DFT results

We ran rev-vdW-DF2 on solid Al(C13H25N2)(Me)2 (C13H25N2 has SMILES CC(=CC(C)=NC(C)(C)C)[N-]C(C)(C)C) (molecular crystal, space group Fdd2, 2 formula units per primitive cell) and found that its d_avg(Al–N) is 1.955 Å, its d_avg(Al–C) is 2.005 Å, its shortest intermolecular C···H distance is 2.76 Å, its shortest H···H contact between neighboring molecules is 2.24 Å and its shortest C···C contact between neighboring molecules is 3.55 Å.